First-principles data

| crystal | symmetry | theory | remark | calculated least direct gap [eV] |
|---|---|---|---|---|
| Pr2Be2GeO7 | No. 113 | DFT (r2SCAN) | 4f levels left out | 5.03 |
| Cu3VSe2S2 | Cmm2 | DFT (r2SCAN) | - | 1.41 |